According to r2SCAN+rVV10 with PBEsol's Born charges and ε∞, a perovskite cell of 8 SrZrO3 units with co-substitution of 1 Zr by In and 1 O by F (stress-free P1 cell, most stable ordering found, pseudocubic frame with a ≤ b ≤ c, single-domain state at 0 K, strain held fixed) (remark: this method missed its lab check) has a mean static permittivity of 29.4, a static permittivity along a of 27.7, a static permittivity along b of 28.0 and a static permittivity along c of 32.6.
According to ωB97X-D3(BJ), the reactant complex of the gas-phase abstraction ScBr3 + CH3 → ScBr2 + CH3Br (doublet) has an entropy at 298 K and 1 bar relative to the separated reactants of -116.3 J/(mol K), a Sc-C distance (additional bond between the two reactants) of 2.52 Å, a Sc-C Mayer bond order (additional bond between the two reactants) of 0.44, a total Hirshfeld charge on the first reactant's atoms of -0.24 e and a net spin population on the first reactant's atoms of 0.17.
According to HISS + one-dimensional multiphonon theory with HSE06 coupling, Li at the Ga position (LiGa) in zinc-blende GaP [F-43m] (spin magnetic moments of 1 and 0 μB in charge states -1 and -2, respectively) (remark: from an extrapolated curve; other routes probably dominate; such values missed their lab check badly, and real capture can be far faster) has a direct multiphonon capture cross-section at 300 K (hole capture at charge -2) of 3.7e-14 cm².
According to r2SCAN+rVV10, a surface Mg atom (bonded to 5 O, and to N of the adsorbate; 0.1 Å above the adsorbate-free surface's top heavy atom; one of 2 alike) beside intact adsorbed SiH2(NEt2)2 on bare MgO(100) (coverage 0.57 per nm²) has a shortest bond length Mg-O of 2.02 Å, a longest bond length Mg-O of 2.22 Å and a bond length Mg-N (to the adsorbate) of 2.43 Å.
According to r2SCAN meta-GGA, cleavage along a (10-10) plane doped with Si at N sites in hexagonal Al1 N1 [P6_3mc] (wurtzite-type, Si sheet concentration 1.62 nm⁻², i.e. 1 per 4 (1×1) cells of the plane, no net charge, original interplanar gap of 1.79 Å at the cut, each half ending in Al and N, Si at the surface following cleavage and relaxation) (remark: may depend on the slab's thickness; on a k-mesh that may miss the band edges) has a computed band gap of the slab (with its surface states) of 1.23 eV.
According to r2SCAN+rVV10 on rescaled rev-vdW-DF2 geometries, the N-terminated ε-TaN(10-11) surface with one N atom 0.8 Å below it replaced by Ta (Ta moves off-site on relaxation) (remark: the same calculation in rev-vdW-DF2 missed its lab check on pure metals) has a substitution energy (Ta taken from solid Ta, N returned to gaseous NH3 minus 3/2 H2) of 3.20 eV.
According to optB88-vdW//rev-vdW-DF2, the surface reaction CHC* → CH* + C* on tetragonal MoSi2(110) with a mixed molybdenum/silicon termination (remark: not checked against measurements) has a reaction energy (each species adsorbed separately) of -1.05 eV.
At the HSE06 hybrid DFT level, V_Ge near the interface of HfO2/SiO2 on Si0.75Ge0.25(001) strained to Si (IF 4, lower (001) Si0.75Ge0.25 face against SiO2, depth 4.5 Å in Si0.75Ge0.25, NN: 1 Ge, 3 Si) (remark: one site in one model; a nearby site is lower; a lower state of another sort isn't counted; not converged with the cell's size; this method missed its lab check) shows an effective correlation energy U (charge +1) of 0.44 eV, an effective correlation energy U (charge 0) of 0.30 eV and an effective correlation energy U (charge -1) of 0.17 eV.
At the HSE06 ΔSCF level, an O atom (bonded to 3 Al at 1.79 to 1.89 Å; 2.8 Å from the defect's centre; 2.6 Å into the amorphous Al2O3 from the interface) at an O vacancy (charge 0; 0.8 Å into the amorphous Al2O3 from the interface) in a stack of Al2O3 on In0.5Ga0.5As(001) with cation termination (remark: atoms' shifts narrowly missed their lab check; one small model of the interface; the alloy is an ordered stand-in; atoms move off their sites) shows a core-level O 1s binding-energy shift (relative to the same atom without the defect) of 0.10 eV.
At the HSE06 hybrid DFT level, the S-Cu pair (S_O–Cu_i) in monoclinic HfO2 (charge +2, spin 1/2, on the O site with 3 Hf at a mean 2.08 Å, about C1 symmetry, nucleus: S with 1 Cu at 2.25 Å and 3 Hf at 2.40 to 2.49 Å, part of the defect, 2.25 Å from the atom with the most spin) (remark: the isotropic part lacks core polarization) shows a principal ³³S hyperfine value (smallest in size) of -8.87 MHz, a principal ³³S hyperfine value (middle in size) of -9.13 MHz and a principal ³³S hyperfine value (largest in size) of 38.2 MHz.
According to r2SCAN on HSE06 geometries, Co at the Si position (CoSi) in 3C-SiC [F-43m] (3C polytype, charge -1, spin 2, about D2d symmetry, nucleus: Co with 4 C at 1.99 Å, part of the defect and with the most spin) (remark: not checked against measurements) has a quadrupole coupling eQVzz/h of ⁵⁹Co of 163 MHz.
According to DFT (PBEsol), the band of the symmetric Mo-N stretch of N bonded to three Ga and Mo (mixed with the Ga-N stretch of N bonded to three Ga and Mo; one mode per cell) at the reacting site after the step MoO2Cl2 → MoO2Cl* + Cl* on bare GaN(10-10) (1.0 nm² cell) (remark: not checked against measurements; the product may have lower forms; rough, from few k-points) has an infrared intensity (per cell, summed over both in-plane directions) of 1100 km/mol.
According to r2SCAN with half a core hole, an O atom (of a hydroxyl; neighbours Ga at 1.91 Å (which has 4 O), Zn at 2.23 Å (5 O), In at 2.30 Å (6 O); H at 1.012 Å; 1.01 Å from the defect) at interstitial H (charge +1; as a hydroxyl; nearest metals Ga at 2.2 Å, Zn at 2.4 Å, Zn at 2.6 Å, Ga at 2.9 Å and In at 2.9 Å) in amorphous phase of In-Ga-Zn-O with 2:1:3 cation stoichiometry (broadening of 1 eV, energy axis shifted so the ZnO peak matches experiment) (remark: such values missed their lab check; a learned potential made the glass) has an onset of the O K-edge absorption (where the cross-section reaches 0.25 Mb) of 533.60 eV, a centroid of the O K-edge absorption (over 528 to 548 eV) of 540.12 eV, a peak energy of the O K-edge absorption (1st of 2 peaks) of 536.2 eV and a peak energy of the O K-edge absorption (2nd of 2 peaks) of 539.7 eV.
According to optB86b-vdW on r2SCAN geometries, Na at the Mo position (NaMo) in cubic Mo3 Si1 [Pm-3n] (rich limits from the elemental reference phases or the onset of spontaneous vacancy formation, neglecting secondary compound phases) (remark: not checked against measurements) has a solution energy (Mo-rich, Na from bulk Na) of 3.28 eV and a solution energy (Si-rich, Na from bulk Na) of 2.88 eV.
At the LAK on r2SCAN geometries level, an O atom (bonded to 2 In and 1 Ga; 2.61 Å from the defect) at an O vacancy holding two H (charge 0; as two H on metals; the missing O was bonded to 4 In; nearest metals In at 2.1 Å, In at 2.2 Å, In at 2.3 Å, In at 2.4 Å and Ga at 3.2 Å) in amorphous phase of In-Ga-Zn-O with 4:1:1 cation stoichiometry (remark: such values missed their lab check; a learned potential made the glass) shows a quadrupole coupling C_Q of ¹⁷O of 5.33 MHz.
According to DFT (PBEsol), diffusion of the pair of substitutional Si and a vacancy on Al sites along the (101)[010] symmetric tilt grain boundary in θ-CuAl2 (remark: not checked against measurements; a lower structure of the clean boundary exists) has a segregation energy from the same defect in bulk CuAl2 (negative if bound) of -0.58 eV.
At the r2SCAN meta-GGA level, Mg solute at the hcp Ru Σ7 (0001) twist grain boundary (solute on the Ru site 3.2 Å away from the interface plane, boundary area of 1.33 nm² per solute atom) (remark: this method missed its lab check) shows a segregation energy from a substitutional site in bulk Ru (negative if bound) of 0.09 eV.
According to r2SCAN ΔSCF on r2SCAN+rVV10 geometries, a C atom (in a molecule with no bond to the surface; bonded to 3 H and C; one of 2 alike) of intact adsorbed acetone on Si(100)-(2×1):H,OH with one of each on every dimer and all OH along the same edge of the row (0.85 nm⁻² coverage) (remark: the surface is metastable, as it has a lower form; at best metastable, as a reacted form is lower) has a core-level C 1s binding energy (from the vacuum level of the adsorbate-free surface, calibrated to one measured line) of 290.84 eV.
According to RPBE ΔSCF on r2SCAN+rVV10 geometries, a Cl atom (bonded to P, and to Ni of the surface; one of 2 alike) of intact adsorbed PCl3 on bare NiSi (010) substrate (Pnma axes, b < a, c) (0.89 nm⁻² coverage) (remark: its lab check passed, but had no case like this; the thin slab distorts; the surface is metastable, as it has a lower form; at best metastable, as a reacted form is lower) has a core-level Cl 2p3/2 binding energy (from the Fermi level, calibrated to one measured line) of 198.39 eV.
According to PBEsol ΔSCF on r2SCAN geometries, Pd at the Ga position (PdGa) in β-Ga2O3 (charge +1, on the Ga site with 6 O at 1.94 to 2.07 Å, atom: Ga with 6 O at 1.91 to 2.12 Å, 3.1 Å from the defect) (remark: such values missed their lab check, which had only other elements) has a core-level Ga 2p binding-energy shift (relative to the same site in the perfect crystal) of 0.38 eV and a core-level Ga 2p binding-energy shift (relative to the mean over Ga's sites in the perfect crystal) of 0.31 eV.
At the PBEsol on r2SCAN+rVV10 geometries level, an unsupported (010) nanosheet comprising 6 cationic layers of orthorhombic Pca21-ZrO2 (polar c axis, 2×1 cell, bare, Si-doped with 1 Si replacing Zr per 54 Å² cell, dopants in the second cation layer) (remark: the same calculation in r2SCAN+rVV10 missed its lab check) shows a segregation energy from the film's middle (negative if favorable) of -0.149 eV per Si.
At the HSE06 ΔSCF on r2SCAN+rVV10 geometries level, a surface O atom (bonded to Si, and to Al of the adsorbate; 0.4 Å below the adsorbate-free surface's top heavy atom) beside the adsorbed product of the step O-AlEt2* → O-AlHEt* + CH2=CH2 (earlier: AlEt3 monomer binds at O-H and loses Et as C2H6) on α-cristobalite SiO2(101) surface with 4.9 single silanol groups per nm² (0.61 nm⁻² coverage) (remark: its lab check passed, but had no case like this; the product may have lower forms) shows a core-level O 1s binding energy (from the vacuum level of the adsorbate-free surface, calibrated to one measured line) of 536.59 eV and a core-level O 1s binding-energy shift (relative to the substrate's own line) of -1.36 eV.
According to r2SCAN meta-GGA, Ti substituting for Cu at the coincidence interface of Al-terminated θ-CuAl2(001) with Ti(0001) (substituting for Cu 2.3 Å from the interface plane, one solute atom per 1.08 nm², matched at 3:15 surface cells, rotated by 15°, Ti strained by 0.1% and -3.6%) (remark: not checked against measurements; an idealized interface, with no sites tried inside the Ti; the partner has distorted; the host has moments that may be an artifact; the interface was relaxed in a higher electronic state) has a segregation energy from a substitutional site in bulk CuAl2 (negative if bound) of -0.71 eV.
According to LAK on r2SCAN geometries, a Zn atom (bonded to 4 O; 2.49 Å from the defect) (the lower in coupling of 2 such) at interstitial H (charge +1; as a hydroxyl; nearest metals Zn at 2.4 Å, Zn at 2.5 Å, Zn at 2.5 Å, Ga at 3.0 Å and Zn at 3.0 Å) in a-GaZnO (Ga:Zn = 1:1) (remark: such values missed their lab check; a learned potential made the glass) has a quadrupole coupling C_Q of ⁶⁷Zn of -18.4 MHz.
At the rev-vdW-DF2 level, NH2NH adsorbed on Ir(211) precovered with 12.8 F per nm² (1.09 nm² cell) shows a shortest bond from adsorbate N to surface Ir of 1.96 Å, a longest N-H bond length within the adsorbate of 1.08 Å and a N-N bond length within the adsorbate of 1.26 Å.
At the r2SCAN meta-GGA level, cubic Al3 Sc1 [Pm-3m] (L1₂ structure, shear on (111) along [-1-12], all other stresses relaxed) (remark: past the first instability in r2SCAN) shows a stiffness of the softest long-wavelength acoustic wave (at 21% shear strain) of 25.1 GPa, a stiffness of the softest long-wavelength acoustic wave (at 24.5% shear strain) of 17.2 GPa and a stiffness of the softest long-wavelength acoustic wave (at 28% shear strain) of 9.6 GPa.
According to ωB97M-V/SMD//B3LYP-D4, the aqueous cleavage of the Si-O bond of Si(OH)3-OPO(OH)2 (a cluster model of phosphosilicate glass) by water (helped by H3PO4) (3 further explicit waters, etchant at 1 mol/L, associative path) (remark: this method missed its lab check) has a Gibbs energy of the reactant complex relative to the separated reactants (25 °C) of -14.5 kJ/mol and a Gibbs energy of the product complex relative to the separated reactants (25 °C) of -5.7 kJ/mol.
At the HSE06 ΔSCF on r2SCAN geometries level, an O atom (neighbours Ga at 1.84 Å (which has 4 O), Ga at 1.88 Å (5 O), Zn at 1.94 Å (5 O); 2.48 Å from the defect) at interstitial H (charge -1; as H on metal; nearest metals Ga at 1.7 Å, Ga at 1.8 Å, Ga at 2.7 Å, Ga at 2.9 Å and Zn at 3.2 Å) in amorphous In-Ga-Zn oxide (In:Ga:Zn = 1:4:1) (remark: not checked against measurements; a learned potential made the glass; usually not the lowest form at this charge; without the cell's charged background, about 0.2 eV higher per unit of positive charge) shows a core-level O 1s binding-energy shift (relative to its element's mean in the defect-free film) of -1.14 eV.
According to rev-vdW-DF2//r2SCAN+rVV10, the etch step *OH + *OH → *O + H2O(g) (H2O forming from OH and a neighbouring OH; once the site has reacted with 2 HCl) on bare bixbyite In2O3(111) (1.78 nm² cell) (remark: not checked against measurements; a better way to the gas may need less; the product is barely a minimum) has a desorption energy of the gaseous product of 1.13 eV.
At the rev-vdW-DF2 on r2SCAN+rVV10 geometries level, the reaction Al-O + NH3 → Al-NH2 + H-O of one molecule with one Al-O bond in a-LaAlO3 (lowest value found among bonds of this type) (remark: barely checked against measurements; a learned potential made the glass; probably about 0.2 eV too low, to judge by coupled cluster on molecules; the search is unsure in glasses with a metal) shows a transition-state energy (relative to the free gas and the empty glass) of 0.19 eV.
At the TASK on r2SCAN geometries level, Nb-doped cubic SrTiO3 (Pm-3m) with 6.25% of the Ti sites substituted (1.0×10²¹ cm⁻³) (periodically doped with neutral impurities, r2SCAN cell parameters from before doping, excluding SOC) (remark: not checked against measurements; forms that distort the whole host were lower) shows a mean energy of the Nb d level in the conduction band (above the valence band edge) of 5.25 eV, a bottom of the Nb d level in the conduction band (above the valence band edge) of 5.23 eV, a top of the Nb d level in the conduction band (above the valence band edge) of 5.30 eV, a filling of the Nb d level in the conduction band of 0.0 % and a share on Nb of the Nb d level in the conduction band of 33 %.
According to PBEsol ΔSCF on HSE06 geometries, an N atom (bonded to 4 Ga at 1.91 to 2.00 Å; 2.4 Å from the defect's centre; 3.2 Å into the GaN from the interface at the N face (000-1) of GaN) at interstitial H (charge -1; 4.6 Å into the GaN from the interface at the N face (000-1) of GaN) in a stack of Si3N4/GaN system (polar GaN orientations) (remark: atoms' shifts narrowly missed their lab check; one small model of the interface) has a core-level N 1s binding-energy shift (relative to the same atom without the defect) of -0.82 eV, an initial-state part of the N 1s shift (relative to the same atom without the defect) of -0.78 eV and a final-state (screening) part of the N 1s shift (relative to the same atom without the defect) of -0.04 eV.